Si dangling bond (backed by two Ge and one Si) with added CH3 near the interface of HfO2/SiO2 on Si0.75Ge0.25(001) strained to Si, 0.6 Å into Si$_{0.75}$Ge$_{0.25}$ from interface 4, the lower-side (001) Si$_{0.75}$Ge$_{0.25}$–SiO$_{2}$ interface / DFT-r2SCAN (remark: one site in one model; the site was built around H, so may be tight; a lower structure may be missing; not checked against measurements) / passivation reaction energy (negative if exothermic) exchanging atoms with graphite and H2 molecules (Fermi level at mid-gap of Si0.75Ge0.25): -1.03 eV / passivation reaction energy (negative if exothermic) from CH4, releasing 1/2 H2 (Fermi level at mid-gap of Si0.75Ge0.25): 0.21 eV
O dangling bond (backed by one Si) with added CH3 near the interface of SiO2 on Si(001), within non-crystalline SiO$_{2}$, 4.0 Å from interface no. 1 / HISS (remark: one site in one model; the site was built around H, so may be tight; a lower structure may be missing; not checked against measurements) / passivation reaction energy (negative if exothermic) exchanging atoms with graphite and H2 molecules (Fermi level at mid-gap of Si): -1.71 eV / defect passivation energy with CH$_{4}$ as the reactant and 1/2 H$_{2}$ as the byproduct (Fermi energy at the center of the silicon bandgap, negative if exothermic): -0.25 eV